Crystal; Symmetry; Case; Functional; Result; experiment
iridium germanide IrGe; Pnma, orthorhombic; -; revTPSS; calculated bandgap 0.00 eV; band gap 0 eV (B13, MnP type, a metal, no gap)
magnesium rhodium boride MgRhB; Fddd, orthorhombic; -; r2SCAN; V/N 12.4 Å3/atom; -
ordered Cd₀.₅Zn₀.₅O; Pmc2₁, orthorhombic; -; r2SCAN; ΔH_f -1.39 eV/atom; -
BiC₂KO₆; P2₁, monoclinic; -; HSE06; calculated direct gap E_g^dir 5.70 eV; -
SnGeSe4; P4122; temperature: 900, bands: hse06, carriers: holes, doping: 19; r2SCAN's bands fitted to HSE06's (with spin-orbit coupling); bandgap of the input band structure (HSE06 with SOC) 0.53 eV; -
InSbSe₃; C2/m, monoclinic; -; r2SCAN+rVV10; V/N 26.8 Å3/atom; -
Sc-Hf-Ta-Nb compound ScHf₂Ta₄Nb₈; I4/mmm, tetragonal; -; r2SCAN; "ρ_calc 10.87 g/cm^3; decomposition energy (negative if stable) 34 meV atom⁻¹; crystal binding energy relative to isolated atoms 6.62 eV/atom; Fermi-level density of states 1.29 per eV per atom"; -
lead copper tungsten oxide PbCu₂WO₆; Pbca, orthorhombic; temperature: 300; Boltzmann equation in PET-OMat, on a structure that the potential relaxed and DFT didn't; "κ_C/(κ_P + κ_C) at 300 K (phonon BTE, ML potential) 32.87 %; relative contribution of four-phonon processes to the scattering of heat-carrying modes at 300 K, from the Boltzmann transport equation with a machine-learned potential 9.8 %; phonon mean free path at 50% cumulative lattice thermal conductivity at 300 K (BTE, machine-learning potential) 13.7 nm; κ_ph(300 K) along a from Boltzmann transport with a machine-learned force field 0.67 W/mK; BTE-calculated LTC along the b axis at 300 K using a machine-learning force field (MLFF) 0.87 W/mK; lattice thermal conductivity along [001] at 300 K obtained by solving the BTE with MLIP force constants 1.27 W/mK"; -
chalcopyrite As₂SnZn; I-42d, tetragonal; spin polarization neglected; r2SCAN+rVV10; ΔH_f -0.25 eV/atom; As2SnZn (I-42d): formation enthalpy -58.6 kJ/mol
Al₈Li₄N₁₆Nb₃V; P2₁, monoclinic; -; HSE06; calculated bandgap 3.09 eV; -
InSb₂Se₄Te₂Tl₃; P-3m1, trigonal; -; r2SCAN; calculated bandgap 0.38 eV; -
In2Se3; P63mc; -; QSGW; minimum direct band gap (QSGW) 1.57 eV; In2Se3 (phase not stated): smallest direct gap 1.42 eV (direct)
ScSb3Te6; R-3m; -; r2SCAN+D4; "G-modulus 18 GPa; Young's modulus (Y) 44 GPa"; -
Hg₂P₄SiSn; I-4, tetragonal; -; DD-r2SCANH with spin-orbit coupling; bandgap difference (lowest direct − fundamental, DD-r2SCANH) 0.00 eV; -
NOY₃; C2/m, monoclinic; -; r2SCAN; "G-modulus 60 GPa; Young's modulus (Y) 152 GPa"; -
RbGa3S5; P21/c; -; r2SCAN+rVV10 with independent particles and HSE06's gap; Abbe number V_d 20.5; -